Simulation summary

At the r2SCAN ΔSCF on HSE06 geometries level, an Al atom (bonded to 2 H at 1.75 to 1.87 Å and 4 O at 1.84 to 1.91 Å; bonded to the added H; 0.3 Å into the amorphous Al2O3 from the interface) at an O vacancy with added 2 H (charge 0; 1.3 Å into the amorphous Al2O3 from the interface) in a stack of amorphous Al2O3 on amorphous SiO2 (remark: atoms' shifts narrowly missed their lab check; one small model of the interface; the frozen core made Al's shifts 12% off in test molecules) shows an Al 2p chemical shift relative to the same atom in the absence of the defect of -0.01 eV.

At the r2SCAN molecular dynamics level, one impact of a neutral 5 eV O atom on rearranged form of amorphous Si3N4 with F and NH (incident along the normal, on a line that passes 1.77 Å from H 0.7 Å above the top and 1.30 Å from N at the top, slab at 0 K) (remark: the total energy wasn't well conserved; one trajectory, not a mean; a learned potential made the glass) shows a peak recoil kinetic energy of any single Si atom in the slab of 1.84 eV, a peak recoil kinetic energy of any single N atom in the slab of 0.78 eV, a peak recoil kinetic energy of any single F atom in the slab of 0.17 eV and a peak recoil kinetic energy of any single H atom in the slab of 0.52 eV.

At the r2SCAN+rVV10 level, the band of the O-H stretch of hydrogen-bonded OH bonded to Ga and In (the higher in wavenumber of 2 such; one mode per cell) at the reacting site before the step O-SiH2(NEt2)* + H2O → O-SiH2(OH)* + HNEt2 (earlier: SiH2(NEt2)2 binds at O-H and loses NEt2 as HNEt2) on amorphous InGaZnO₄ with 6.9 OH/nm² (cell area 1.2 nm²) (remark: such values missed their lab check in r2SCAN+rVV10; one small patch, and a learned potential made the glass; rough for a hydrogen-bonded group) shows a fundamental frequency in the Morse oscillator model of 3165 cm-1.

At the HSE06-D3(BJ)//r2SCAN+rVV10 level, the reaction B-O-H* + AlMe3 → B-O-AlMe2* + CH4 (next cycle's ligand exchange; following O-H* + BCl3 → O-BCl2* + HCl and then O-BCl2* + H2O → O-BCl(OH)* + HCl and then O-BCl(OH)* + H2O → O-B(OH)2* + HCl; the grafted B is bonded to one O of the surface) on α-cristobalite SiO2(101) with 4.9 single silanols per nm² (1.63 nm² cell) (remark: other bonds change too) shows a calculated HOMO–LUMO gap of the thin slab after reaction (including surface states, any gaseous by-product removed) of 5.56 eV, an E_HOMO − E_vac of the slab after the reaction step with any gaseous product removed of -7.02 eV and a position of the reacted slab's lowest empty electronic state relative to E_vac after release of any product gas of -1.45 eV.

At the rev-vdW-DF2 level, atomic H adsorbed on Si-terminated C54-TiSi2(111) precovered with 1.7 C6H6 per nm² (surface cell area 1.82 nm²) (remark: this method missed its lab check on clean surfaces; the clean surface's cell may differ in width) shows a ΔΔE_ads vs. clean surface (positive = weaker binding) of 0.01 eV.

According to HSE06 hybrid DFT, a Si dangling bond (backed by three Si, a centre of the Pb family) with added S near the interface of SiO₂ on (001)-oriented Si (structure model 3) (0.9 Å deep in Si, measured from interface 1) (remark: one site in one model; the site was built around H, so may be tight; a lower structure may be missing; the passivant also bonds to other atoms; its rebonding leaves an atom further out short of a bond; not checked against measurements) has a passivation reaction energy (negative if exothermic) exchanging atoms with orthorhombic S8 (Fermi level at mid-gap of Si) of -1.13 eV and a H₂S-based passivation reaction energy with H₂ by-product (negative if exothermic), Fermi energy at mid-gap of silicon of -0.71 eV.

At the optB88-vdW//rev-vdW-DF2 level, the reaction ZrCp2* + H* → Zr(Cp)* + CpH* on Al-terminated D023-ZrAl3(110) (remark: this method puts whole depositions too far uphill) shows a reaction energy for separately adsorbed reactants and products of -0.28 eV.

At the rev-vdW-DF2//r2SCAN+rVV10 level, the etch step HCl(g) → Cl (on 1 Ga) + H (on 1 P) (HCl splitting its H-Cl bond, starting over Ga and P) on clean GaP(110) (1.25 nm² surface cell) (remark: not checked against measurements) shows a binding energy of the reactant on the surface before reaction (negative if bound) of -0.29 eV, a product energy with respect to the separated reactants of -1.25 eV and a net energy change ΔE from infinitely separated reactants to the lowest-energy product structure found for the same dissociation (whether or not bonded as in the equation) of -1.42 eV.

At the ωB97X-D3(BJ) level, the gas-phase ligand exchange Mo((CH3)3CN)2(N(CH3)2)2 + SiH(CH3)3 → MoH((CH3)3CN)2(N(CH3)2) + Si(CH3)3(N(CH3)2) shows an entropy of activation at 298 K with respect to the free reactants (singlet channel, 1 bar standard state) of -233.5 J/(mol K) and a vibrational zero-point component of Δ‡H on the singlet PES referenced to the separated reactants of 11.5 kJ/mol.

At the rev-vdW-DF2 level, adsorbed AlI on Al-terminated Ni₂Al₃(101̄1) shows a shortest aluminum-aluminum bond from adsorbate to surface of 2.66 Å and a d(Al–I) in the adsorbate of 2.54 Å.

According to RPBE on r2SCAN geometries, tin diffusion via vacancies in titanium nitride [No. 225] (on the N sublattice, in a pair with one N vacancy) (remark: not checked against measurements) has an impurity–vacancy binding energy (positive if attractive) of 0.28 eV.

At the r2SCAN+rVV10 level, Pt on Sb's site in rhombohedral Sb2Te3 [R-3m] shows a net atomic charge of Pt from Bader analysis, defect charge state +1 of -0.29 e and a net atomic charge of Pt from Bader analysis, defect charge state -1 of -0.34 e.

According to a mean-field microkinetic model on rev-vdW-DF2 (worse than guessing on published processes), Rh-on-Rh(211) thermal ALD (pulse sequence: Rh(acac)3, O₃, H₂) (doses: 10 Pa for 2 s then 100 Pa for 10 s then 100 Pa for 10 s, with 5 s purges, acac: acetylacetonate) (remark: this model missed its lab check; every site acts as a step edge in the model; the model has no sink for the precursor's carbon, so any that stays limits growth; no sign that the precursor is stable; saturation is unsure, as dense layers rebuild the surface; the precursor may go on decomposing, so the real window may end far lower; the film may be impure) has a maximum ALD window temperature in a 50–400 °C scan of 400 °C.

According to LAK on r2SCAN geometries, an O atom (bonded to 2 In and 2 Zn; 3.77 Å from the defect) at interstitial H (charge +1; as a hydroxyl; nearest metals Ga at 2.4 Å, In at 2.5 Å, Zn at 2.6 Å, Zn at 2.7 Å and In at 3.2 Å) in In-Ga-Zn oxide (amorphous, 2:1:3 metal atomic ratio) (remark: such values missed their lab check; a learned potential made the glass; includes a lasting rearrangement of the glass) has a nuclear quadrupole coupling constant C_Q of ¹⁷O of -3.21 MHz.

At the LAK on r2SCAN geometries level, a Ga atom (bonded to 5 O; 3.58 Å from the defect) at an O vacancy (charge +2; the missing O was bonded to 2 Ga and 1 Zn; nearest metals Zn at 1.9 Å, Ga at 1.9 Å, Ga at 3.0 Å, Zn at 3.3 Å and Ga at 3.5 Å) in amorphous Ga-Zn-O with Ga:Zn = 2:1 (remark: such values missed their lab check; a learned potential made the glass) shows a ⁷¹Ga quadrupole coupling C_Q (eQV_zz/h) of 14.4 MHz.

According to BEEF-vdW on rev-vdW-DF2 geometries, an ordered monolayer of the carboxylic acid C12H24O3 (R-COOH → RCOO* + ½ H2, R = 11-hydroxyundecyl) on clean RuAl(110) surface (5.32 × 10¹⁴ molecules/cm², 2 per cell) (remark: not checked against measurements; r2SCAN+rVV10's magnetism here may be an artefact) has a monolayer formation energy per molecule from the uncoated substrate and the vapor (negative values favorable) of -1.93 eV and a work function of the unfunctionalized surface of 4.91 eV.

At the r2SCAN-D4//ωB97X-D3(BJ) level, the protolytic elimination of H₂ from SiH₂FN(CH₃)₂ + HF to form SiHF₂N(CH₃)₂ in the gas phase (remark: the same calculation in ωB97M-V missed its lab check on activation energies) shows a ΔH‡ (298 K, singlet path, vs. separated reactants) of 77.7 kJ/mol.

According to HSE06 hybrid DFT, the carbon interstitial (C_i) in the vicinity of the SiO₂–4H-SiC(11̄00) interface (0.6 Å inside amorphous SiO₂ from interface 2, 1×C + 1×O bonding in charge state +2, 1×C + 2×Si in charge state -2) (remark: one site in one model) has a net magnetic moment (spin only) in charge state +2 of 0.00 μB, a nearest-neighbour distance of the C atom (C–O), q = +2 of 1.183 Å and a net atomic charge on the C atom from IAO population analysis, charge state +2 of 0.52 e.

At the optB88-vdW//rev-vdW-DF2 level, the reaction Ti(N(CH3)2)* + H* → Ti* + HN(CH3)2* on Si/Ti-terminated Ti5Si3(0001) (remark: the same calculation in rev-vdW-DF2 missed its lab check; the program warned about an electronic state; the saddle is only one stage's, and another may be higher; DFT didn't follow the whole path) shows an ETS − EIS, with the reactants adsorbed separately as the initial state of 2.01 eV.

According to PBEsol on HSE06 geometries, Hf on Al's site next to O on N's site in wurtzite AlN [P63mc] (charge -1, spin 1/2, about Cs symmetry, nucleus: Al with 4 N at 1.86 to 1.90 Å, 3.32 Å from the atom with the most spin, mean of 2 alike) (remark: the sign means little, as η is near 1) has an aluminum-27 nuclear quadrupole coupling eQV_zz/h of -1.76 MHz.

According to TASK on r2SCAN+rVV10 geometries, the Rh(111)/Pca2_1-Hf₀.₅Zr₀.₅O₂(111)/Rh(111) junction in short circuit (6 cation planes thick, ordered alloy, fcc Rh strained to fit the film, abrupt single-domain model, polarization counted from cubic fluorite, with 1/2 O removed for each outermost cation at its top interface) (remark: not checked against measurements; such voltages were far off in lab checks, mostly with the wrong sign) has a built-in potential at zero displacement field (top minus bottom electron barrier) of -0.26 V.

At the r2SCAN meta-GGA level, sodium interstitial in amorphous WSi₂ (optimized from starting points in the largest free-volume pockets, avg. over sites) (remark: a learned potential made the glass) shows an electrons lost by Na at its resting site (Bader analysis) of 0.78 e, a Bader atomic volume of Na in the relaxed resting position of 7.1 Å³, a μ(Na) at the equilibrium site of 0 μB and a nearest-neighbour distance from Na at its equilibrium position of 2.64 Å.

At the r2SCAN meta-GGA level, interstitial Pt in a-SiCN:H with 39 at.% H (charge state 0, averaged over the lowest-energy site in each cell) (remark: the glass is a bond-switching model) shows a net Bader charge of Pt of -0.79 e and a M_tot of 0.0 μB.

According to LC-ωPBE-D3(BJ)/SMD//B3LYP-D4, the aqueous reaction HF + ZrF3(NH2) → NH3 + ZrF4 (undissociated molecules at 1 mol/L in pure water, no explicit solvent) (remark: checked against only a few measurements; the continuum hydrates HF too weakly) has a free energy of reaction ΔGr (T = 25 °C) of -118.8 kJ/mol.

At the r2SCAN meta-GGA level, an O atom (bonded to 2 Ga and 1 Zn; 3.74 Å from the defect) at interstitial H (charge -1; as a hydroxyl; nearest metals Zn at 2.5 Å, Ga at 2.5 Å, Zn at 2.6 Å, Ga at 2.7 Å and Zn at 2.8 Å) in amorphous Ga-Zn-O with Ga:Zn = 1:2 (remark: such values missed their lab check; a learned potential made the glass; it may ionize in a larger cell; metals trap two of the electrons, and in HSE06 such forms are almost never as stable as charge +1) shows a nuclear quadrupole coupling constant C_Q of ¹⁷O of 5.74 MHz and a quadrupolar asymmetry parameter ηQ of 0.68.

According to r2SCAN+rVV10, an isolated slab with 6 metal-atom layers built from bulk ferroelectric Pca21 Hf₀.₅Zr₀.₅O₂ in the (100) orientation ([001] polar axis, Hf and Zr on alternating atomic planes, HF adsorbed on both surfaces at 1 per 26 Å² each) (remark: not checked against measurements; the bare film is only metastable) has an energy of adsorption on the initially bare film, per HF (negative when energetically favoured) of -2.566 eV.

At the DD-PBE0 on HSE06 geometries level, Ag on Zn's site next to Ga on Zn's site in wurtzite ZnO [P63mc] (charge +1, spin 1/2, about C1 symmetry, nucleus: Ag with 4 O at 2.08 to 2.43 Å, part of the defect and with the most spin) (remark: transition-metal guests' couplings missed their lab check; the orbital term is left out, and may be large) shows an isotropic hyperfine coupling constant of ¹⁰⁷Ag of 76.8 MHz and a b(¹⁰⁷Ag) (A∥ = a + 2b) of 27.7 MHz.

According to rev-vdW-DF2, the reaction Sc(Me-amd)3* → Sc(Me-amd)2* + Me-amd* on Al/Sc-terminated Al3Sc(111) precovered with 6.9 CH3 per nm² (2.03 nm² cell, Me-amd: N,N'-dimethylacetamidinate) (remark: this method missed its lab check on clean surfaces' barriers; the layer rearranges into a higher form than its reference, and a lower one may exist; no saddle, and the path may rise further) has an Ea along the proposed path (from the adsorbed reactant) of 1.26 eV and an energy of the highest point on the proposed path relative to the gas-phase reactant of 0.39 eV.

At the r2SCAN on r2SCAN+rVV10 geometries level, the reaction Ti-O + NH3 → Ti-NH2 + H-O of one molecule with one Ti-O bond in amorphous SrTiO3 (at one 1.92 Å bond picked as typical, with the attacked Ti bonded to 5 O, and the leaving O to 3 Ti and 2 Sr at angles of 84°, 92°, 102° and 114° to the bond) (remark: the same calculation in r2SCAN+rVV10 missed its lab check on reaction energies; a learned potential made the glass; other bonds change too; the search is unsure in glasses with a metal; the attacked bond doesn't fully break) shows a product-state energy with the free molecule plus empty glass as the zero of energy (negative = more stable) of 1.46 eV.

At the DD-PBE0 on HSE06 geometries level, Nb_{Hf}-Va_{O} in monoclinic hafnium oxide (charge -2, spin 1/2, on the O site with 4 Hf at a mean 2.20 Å, about C1 symmetry, nucleus: Nb with 6 O at 2.08 to 2.36 Å, part of the defect and with the most spin) (remark: not checked against measurements) shows a ⁹³Nb NQCC of -31.7 MHz.

According to r2SCAN on r2SCAN+rVV10 geometries, the reaction W-O + H2O → W-OH + H-O of one molecule with one W-O bond in WO₃ glass (for one representative 1.94 Å W–O bond, attacked W coordinated by 6 O, leaving O by 2 W, W–O–W angle 121°) (remark: not checked against measurements; a learned potential made the glass; other bonds change too; its cells are open ones, with large voids; the search is unsure in glasses with a metal) has a relative energy ΔE of the reactant complex (free gas + empty glass = 0) of -0.80 eV.

At the r2SCAN meta-GGA level, an O atom (bonded to 4 In; to 3 In, 1 Ga and 1 Zn without the defect; 1.73 Å from the defect) at an O vacancy (charge +2; the missing O was bonded to 4 In; nearest metals In at 2.2 Å, In at 2.4 Å, In at 2.5 Å, In at 2.8 Å and Zn at 3.3 Å) in amorphous In-Ga-Zn oxide (In:Ga:Zn = 3:1:1) (remark: not checked against measurements; a learned potential made the glass; includes a lasting rearrangement of the glass; without the cell's charged background, about 0.2 eV higher per unit of positive charge; with the core hole its sign may differ) shows an initial-state O 1s core-level binding energy shift relative to the O average in the defect-free film of 0.35 eV and a ΔEB(O 1s, initial state) with respect to the same site in the defect-free cell of 0.27 eV.